First-principles data

According to HSE, GaAlS2Se (space group Cm) (+0.5% biaxial strain in the (100) plane) has a computed lowest direct band-gap energy E_dir of 3.066 eV, an energy relative to the unstrained structure of 0.315 meV per atom and an average in-plane stress (tensile positive) of 0.426 GPa.
At the DFT-LDA level, MgCu3 (space group I4/mmm) shows a computed band gap Eg of 0.00 eV.
According to sX-LDA, rhombohedral BaS (space group R3m, no. 160) (in the unit cell of SrS) has a computed band gap Eg of 2.46 eV. In the lab, unstrained BaS (Fm-3m) shows a band gap of 4.0 eV.
According to HISS, trigonal MgCd₅S₂Te₄ (space group P3m1, no. 156) has a B0 of 47 GPa.
According to OFR2, tetragonal CaY₂Pt₃ (space group P4/mmm, no. 123) (remark: doubtful: it includes the strain energy of another functional's geometry) has a heat of formation of -1.12 eV per atom.
According to GGA-PBEsol, triclinic MgZnCdO₃ (space group P1, no. 1) has a computed lowest direct band-gap energy E_dir of 0.888 eV.
At the HSE level, orthorhombic In₂Ga₃BP₆ (space group Pmm2, no. 25) shows a computed lowest direct band-gap energy E_dir of 1.094 eV and a hole conductivity effective mass (directional harmonic mean) of 0.260 mₑ.
At the optB88-vdW level, Heusler MnRh₂Al shows an average DOS within approximately ±0.2 eV of the Fermi level of 0.634 states/eV per atom, a mean Fermi speed of 2.166 10⁵ m/s, a spin polarization P close to the Fermi level of 80.13 % and a max. atomic spin moment ms of 3.368 μB.
According to HSE, Hg4Se3Te (space group R3m) has a heat of formation of -0.30 eV per atom.
According to r²SCAN+D3(BJ), rhombohedral BaGa₂B₂O₇ (space group R32, no. 155) (remark: doubtful) has a hole conductivity effective mass (directional harmonic mean) of 8.733 mₑ.
At the r²SCAN level, rhombohedral NaSbTe₂ (space group R3m, no. 160) shows a hole conductivity effective mass (directional harmonic mean) of 0.515 mₑ.
At the optPBE-vdW level, trigonal Sn₃SSe₅ (space group P3m1, no. 156) shows a volume of 27.2 Å^3/atom.